Calculated properties

Bi2FeCrO6 (space group Pc) was studied in r²SCAN+U, where its largest atomic magnetic moment equals 3.95 Bohr magnetons, its saturation magnetic polarisation J_s equals 0.19 T and its energy of the lowest non-ferromagnetic order relative to the ferromagnetic state equals -24.9 meV per magnetic atom.
Within perturbation theory (r²SCAN), As2Cl2Zn (space group #166) (temperature: 900, bands: hse06, carriers: electrons, doping: 19) is found to have an optical dielectric constant (AMSET input) of 5.9.